Simulation summary

Crystal; Symmetry; System; Theory; Result
Ge4SeTe3; Cm, No. 8; -3.6% isotropic strain within the (001) plane; HSE06; "longest Se bond length in the first coordination shell 2.803 angstrom; lattice strain Δd/d0 of the (001) planes 7.219 %"
Fe2TeSeS2; Pm, No. 6; +2% isotropic strain within the (100) plane; r2SCAN; "longest Se bond length in the first coordination shell 2.584 angstrom; lattice strain Δd/d0 of the (100) planes -1.162 %"